First-principles data

Q: What does DFT-LDA give for monoclinic Y3PSbAs in C2/m (remark: doubtful: it includes the strain energy of another functional's geometry)?
A: The energy relative to the composition-weighted average of Y3PSb2 and Y3PAs2 in their P-3m1 forms is 23.53 meV per atom.